First-principles data

According to r2SCAN+U, GaMoO3 (space group C2/c) has a bulk elastic modulus of 151 GPa.
At the HSE06 level, Zn2Mn(PO4)2 (space group P21/c) shows a largest magnitude of the magnetisation integrated over one Mn-centred atomic sphere of 4.22 Bohr magnetons.
According to r2SCAN+rVV10, orthorhombic Y4CTe3 (space group Cmmm, orthorhombic) has a shear elastic modulus of 45.3 GPa, an E-modulus of 113 GPa, a Poisson's ratio (μ) of 0.24, a density of 6.00 g/cm3, a bulk modulus B of 73.2 GPa and a universal elastic anisotropy (A_U) of 0.46.
According to r2SCAN with spin–orbit coupling, monoclinic Sc2Se2S (space group C2/m, monoclinic) has a Δ_SO of 0.35 eV, a VB spin splitting of 0.00 meV, a k-linear spin-splitting coefficient of the valence band of 0.00 eV Å, a CB spin splitting of 0.00 meV and a conduction-band spin-splitting constant α of 0.00 eV Å.
At the r2SCAN level, trigonal AgNi2S3 (space group P-3m1, trigonal) shows a bulk elastic modulus of 73 GPa.
According to r2SCAN+rVV10, Tl5Te2Cl (space group I4/mcm) has a splitting of the top two valence bands of 0.21 eV.
At the r2SCAN+rVV10 level, rhombohedral ordered KCd0.5Zn0.5Cl3 (space group R-3, rhombohedral) shows an average Bader charge of K of 0.88 e, an average Bader charge of Cd of 1.23 e, an average Bader charge of Zn of 1.25 e and an average Bader charge of Cl of -0.71 e.
According to r2SCAN, hexagonal NdCrGe3 (space group P63/mmc, hexagonal) has a real part of the dielectric function at 633 nm of 12 and an imaginary relative permittivity (2nk) at 633 nm of 27.
Experiment gives SrAl2Si2O8 (phase not stated) a density of 3.12 g/cm³ (specific gravity). According to r2SCAN, trigonal SrAl2Si2O8 (strontium aluminosilicate) (space group P-3c1, trigonal) has an E_hull of 8 meV atom⁻¹, a cohesion energy of 6.42 eV per atom and a density of 3.04 g/cm3.
According to r2SCAN+rVV10, InCl4 (space group C2/m) has an enthalpy of formation of -1.17 eV per atom.
According to r2SCAN+rVV10, tetragonal Cs4Ge3Br10 (space group I4/mmm, tetragonal) has an average electron effective mass of 0.23 mₑ.
According to r2SCAN+rVV10, tetragonal Ca4AsS2Br (space group I4/mmm, tetragonal) has an enthalpy of formation of -2.11 eV per atom.
At the r2SCAN level, rhombohedral Co2NiAl4 (space group R-3m, rhombohedral) shows a bare conduction-electron plasma energy E_p of 4.31 eV, a minimum Drude plasma frequency over polarization directions of 2.36 eV, a lowest plasmon frequency of 18.26 eV, a −ε′/ε″ (633 nm) of 0.38, a solar absorptance of an opaque sample of 42 % and a visible transmittance T_vis at a film thickness of 10 nm of 35 %.
According to r2SCAN, monoclinic Sr2CaWO6 has an enthalpy of formation of -3.06 eV per atom.
According to r2SCAN, NaMg4(AsO4)3 (space group I-42d) has an electron occupation of the 4s subshell per arsenic atom of 0.5, a barycentre of the filled part of the As 4s band referenced to the valence band edge E_v of -8.07 eV, an electron occupation of the 4p subshell per arsenic atom of 1.2, a barycentre of the filled part of the As 4p band referenced to the valence band edge E_v of -4.44 eV, an electron occupation of the 2p subshell per oxygen atom of 5.2 and a barycentre of the filled part of the O 2p band referenced to the valence band edge E_v of -2.07 eV.
At the r2SCAN level, Rh4IrPt3 (space group C2/m) shows a bare conduction-electron plasma energy E_p of 6.76 eV, a minimum Drude plasma frequency over polarization directions of 6.54 eV, a −ε′/ε″ (633 nm) of 1.1, a solar absorptance of an opaque sample of 17 %, a visible transmittance T_vis at a film thickness of 10 nm of 12 % and a hyperbolic bandwidth of 0.00 eV.
At the r2SCAN shifted to the HSE06 gap level, rhombohedral Y3Ag3SnS8 (space group R-3m, rhombohedral) shows a theoretical offset of the absorption onset above the band gap of 0.79 eV, a photon energy at which the direct absorption coefficient reaches 10 μm⁻¹ of 3.47 eV, an α at 589 nm (direct transitions only) of 1.7 per μm and a η_max of an ideal 0.5 μm thick solar cell (direct transitions only) of 12.3 %.
At the r2SCAN+U level, rhombohedral InCrF6 (space group R-3, rhombohedral) shows an average chromium spin moment with its induced spin polarisation included of 3 Bohr magnetons.
At the r2SCAN level, hexagonal NbV2B6 (space group P6/mmm, hexagonal) shows a lightness (L*) of 80, a CIE 1976 a* coordinate of 0.00, a CIE 1976 b* coordinate of 13 and a chroma (C*_ab) of 13.
According to r2SCAN+U, monoclinic NaLiNi(PO4)F (space group P21/c, monoclinic) has an E_hull of 0.0 meV atom⁻¹ and a density of 3.54 g/cm3.
At the r2SCAN level, Pt3Zn2Al (space group Cmmm) shows a bare conduction-electron plasma energy E_p of 7.31 eV, a minimum Drude plasma frequency over polarization directions of 5.99 eV, a lowest plasmon frequency of 18.19 eV, a −ε′/ε″ (633 nm) of 0.49, a solar absorptance of an opaque sample of 35 % and a visible transmittance T_vis at a film thickness of 10 nm of 38 %.
At the r2SCAN level, NbPdAu (space group Pnma) (remark: metallic, and in good metals electrons carry most of the heat) shows a Pugh's ductility index (B/G) of 2.52, a longitudinal speed of sound of 4.83 km s⁻¹, a transverse sound velocity of 2.46 km s⁻¹, an average sound velocity of 2.76 km s⁻¹, a Debye characteristic temperature of 324 K and a lower limit of lattice thermal conductivity of 0.84 W m⁻¹ K⁻¹.
According to r2SCAN, rhombohedral Sr3Lu(BO3)3 (space group R-3, rhombohedral) has an E_hull of 0.0 meV atom⁻¹, a cohesion energy of 6.54 eV per atom and a density of 5.03 g/cm3.
At the r2SCAN+U level, CuPdPt2O6 (space group Cmmm) shows a magnitude of the spin contribution to the copper magnetic moment in the presence of SOC of 0.69 Bohr magnetons.